Calculated properties

| Formula | System | Method | Remark | Ea for diffusion [eV] |
|---|---|---|---|---|
| one additional C atom incorporated in an amorphous Ta2N matrix | averaged over supercells, no ZPE correction | RPBE on rescaled r2SCAN geometries | not checked against measurements; a most stable site has a host atom moved to another place, and a lower one may have been missed; an unconverged hop may be higher; for H in metallic glasses such barriers are mostly above the measured ones; a learned potential made the glass | 2.51 |
| one additional C atom incorporated in an amorphous Mo2C matrix | averaged over supercells, no ZPE correction | PBEsol on rescaled r2SCAN geometries | not checked against measurements; a most stable site has a host atom moved to another place, and a lower one may have been missed; exchange with the host's own atoms wasn't searched, and may be easier; for H in metallic glasses such barriers are mostly above the measured ones; a learned potential made the glass | 2.67 |
| one additional F atom incorporated in an amorphous Ta50C25N25 matrix | in one cell, at the highest saddle of the easiest endless path, with nearby atoms Ta 2.10, Ta 2.16, N 2.23, N 2.25, Ta 2.40, Ta 2.57 Å away, without zero-point energy | RPBE on rescaled r2SCAN geometries | not checked against measurements; a site's energy may be too low, if the glass itself settled; a most stable site has a host atom moved to another place, and a lower one may have been missed; an unconverged hop may be higher; for H in metallic glasses such barriers are mostly above the measured ones; a learned potential made the glass | 3.12 |
| one additional O atom incorporated in an amorphous W64B20N16 matrix | single supercell, highest TS on the easiest percolation path, d(W) = 1.97, 2.03, 2.18 Å, w/o ZPE | r²SCAN | not checked against measurements; a most stable site has a host atom moved to another place, and a lower one may have been missed; an unconverged hop may be higher; for H in metallic glasses such barriers are mostly above the measured ones; a learned potential made the glass | 2.25 |
| one additional He atom incorporated in an amorphous Ti42Si8N50 matrix | one amorphous cell, bottleneck saddle of the minimum-barrier percolation path, Ti 1.96 Å, N 2.17 Å, N 2.25 Å nearby, zero-point energy excluded | RPBE on rescaled r2SCAN geometries | not checked against measurements; a cell of the glass isn't fully settled; the settled glass's own saddles weren't calculated, which makes the barrier unsure; a most stable site has a host atom moved to another place, and a lower one may have been missed; for H in metallic glasses such barriers are mostly above the measured ones; a learned potential made the glass | 1.53 |
| one additional Br atom incorporated in an amorphous Ta2N matrix | in one cell, at the highest saddle of the easiest endless path, with nearby atoms Ta 2.42, Ta 2.43, Ta 2.56, N 2.66, Ta 2.67, N 2.72, N 2.73, Ta 2.76, Ta 2.95 Å away, without zero-point energy | PBEsol on rescaled r2SCAN geometries | not checked against measurements; a most stable site has a host atom moved to another place, and a lower one may have been missed; an unconverged hop may be higher; for H in metallic glasses such barriers are mostly above the measured ones; a learned potential made the glass | 4.29 |
| one additional He atom incorporated in an amorphous Ti35Si22N43 matrix | single model, transition state limiting the easiest long-range path, neighbours Ti (1.93 Å), Ti (2.21 Å), N (2.25 Å), ZPE not included | RPBE on rescaled r2SCAN geometries | not checked against measurements; a lowest site has an imaginary mode, so a lower one may exist; for H in metallic glasses such barriers are mostly above the measured ones; a learned potential made the glass | 2.50 |
| an extra Cl atom in amorphous Ru37Ta37N26 | mean over cells, without zero-point energy | r²SCAN | not checked against measurements; a most stable site has a host atom moved to another place, and a lower one may have been missed; an unconverged hop may be higher; a site's energy may be too low, if the glass itself settled; leaves out a cell with no converged saddle; for H in metallic glasses such barriers are mostly above the measured ones; a learned potential made the glass | 3.41 |